| formula | symmetry | system | functional | remark | result |
|---|---|---|---|---|---|
| hydroxylated monoclinic HfO2(-111), with 2.3 terminal OH, 2.3 bridging OH and 2.3 H2O per nm² | - | surface Hf atom (bonded to 6 O, and to N of the adsorbate; 1.9 Å below the adsorbate-free surface's top heavy atom) beside the adsorbed product of the step O-H* + SiH(NMe2)3 → O-SiH(NMe2)2* + HNMe2, coverage 0.76 per nm² | PBEsol ΔSCF on r²SCAN+rVV10 geometries | its lab check passed, but had no case like this; the product may have lower forms; less sure for a transition metal in a compound | Hf 4f7/2 BE shift from the substrate signal 0.16 eV |
| NbSi2 | P6222 | dissolved Mn, rich limits set by the pure elements or spontaneous vacancies, ignoring other compounds | DFT-r2SCAN | not checked against measurements | activation energy for interstitial diffusion at equilibrium under Nb-rich conditions, referenced to the most stable site 3.69 eV; activation energy for interstitial diffusion at equilibrium under Si-rich conditions, referenced to the most stable site 3.86 eV |
| polar orthorhombic (Pca21) Hf0.75Zr0.25O2 with Ga on 12.5% of the cation sites and compensating vacancies on 3.12% of the O sites | - | stress-free, one quasi-random Hf21Zr7Ga4O62 cell, uniform polarization reversal with the polar and spacer layers swapping roles | DFT-r2SCAN | not checked against measurements | activation barrier for ferroelectric switching 59.3 meV per formula unit; energy difference between the reversed and initial states at fixed dopant positions 49.7 meV per formula unit; spontaneous polarisation along c, taken as half the switched charge 37.9 μC cm⁻² |
| H3PO4 attack on a Si(OSiH3)F2-OSiH3 cluster representing SiO2 with Si–O bond rupture in aqueous medium | - | 1 M etchant, 2 more waters treated explicitly, associative channel | ωB97M-V/SMD//B3LYP-D4 | this method missed its lab check; the change with temperature is unreliable | Δ‡G at 80 °C (greatest increase from the reactants or any preceding local minimum) 69.9 kJ/mol; log₁₀(k_TST/s⁻¹) per bond (80 °C, [etchant] = 1 M) 2.5; Δ‡G at 160 °C (greatest increase from the reactants or any preceding local minimum) 85.3 kJ/mol; log₁₀(k_TST/s⁻¹) per bond (160 °C, [etchant] = 1 M) 2.7 |
| a-InGaO (In:Ga = 1:5) | - | O atom (bonded to 3 Ga at 1.81 to 1.98 Å), defect-free quenched configuration #6 | r²SCAN with semicore states | such values missed their lab check; a learned potential made the glass | NQCC C_Q for ¹⁷O 4.75 MHz |
| OsSi | Pm-3m | freestanding 0.79-nm-diameter nanowire oriented along the [110] direction, 16 atoms per unit cell, composition Os8Si8 | PBEsol on rescaled r²SCAN geometries | not checked against measurements | energy per atom relative to the bulk crystal at 0 K 1.181 eV atom⁻¹; energy relative to bulk, normalised to the nominal surface area (T = 0 K) 2.94 J m⁻² |
| initially bare rutile SnO2(110), after adsorbing 0.8 HBr per nm² | - | reaction HBr(g) → HBr(surface, split or whole), 1.29 nm² cell | r²SCAN+rVV10 | not checked against measurements; sensitive to the slab's thickness | ΔEr averaged over coverage from 0 to this value -2.61 eV |
| In0.5Ga0.5As(110) (clean surface) | - | etch step *AsH2 + *AsH → *As + AsH3(g) (AsH3 forming from AsH2 and a neighbouring AsH; once the site has reacted with 3 HBr), periodic slab with a lateral area of 1.46 nm² | rev-vdW-DF2//r²SCAN+rVV10 | not checked against measurements; a higher saddle may lie on the way; the alloy is an ordered stand-in; the initial surface may have a lower form; the product's form varies between like surfaces | backward activation energy Ea,b (adsorbed products as reference) 0.77 eV |
| cubic Sc2O3 | Ia-3 | vacancy of Sc next to interstitial H, charge 0, C1 symmetry, local vibrational mode: the 2nd highest of 4, a bend or wag of H across its bond to O | RPBE at r²SCAN's lattice | - | harm. freq. 913 cm⁻¹ |
| bare Al(111) | - | ordered monolayer of the amine C18H39N (R-NH2 → RNH2*, R = octadecyl), 4.84 molecules per nm², 1 per cell | rev-vdW-DF2 | not checked against measurements | bare-surface work function Φ0 4.32 eV |
| α-cristobalite SiO2(101) slab with single (Q3) silanols at a coverage of 4.9 nm⁻² | - | O atom (in C2H7NOSb; bonded to H and Sb; accepting an H bond from O) of the adsorbed product of the step O-Sb(NMe2)2* + H2O → O-Sb(NMe2)(OH)* + HNMe2 (earlier: Sb(NMe2)3 binds at O-H and loses NMe2 as HNMe2), adsorption density 0.61 nm⁻² | r²SCAN ΔSCF on r²SCAN+rVV10 geometries | its lab check passed, but had no case like this; the product may have lower forms | initial-state part of BE(O 1s) − BE(substrate O 1s) 0.49 eV |
| HCO on PF3-precovered Ru(0001) (2.9 PF3/nm²) | - | simulation cell of 1.02 nm² in the surface plane | optB88-vdW//rev-vdW-DF2 | the same calculation in rev-vdW-DF2 missed its lab check on clean surfaces; an adsorbed state may be short-lived | adsorption energy difference from the bare surface (positive if weaker) -0.02 eV |